Simulation summary

Crystal; Case; Functional; Remark; Reaction energy for Al doping that consumes corundum and H₂O and yields monoclinic HfO₂ [eV per Al]
a free-standing (010) film of 6 cation layers cut from polar orthorhombic (Pca21) HfO2; polar axis c, 2×1 cell, bare, doped with 1 Al for Hf and 1 interstitial H per 53 Å² cell, dopants in the second cation layer at the face with the higher vacuum level before doping; one-shot HSE06 on r2SCAN+rVV10 orbitals and geometries; not checked against measurements; -0.452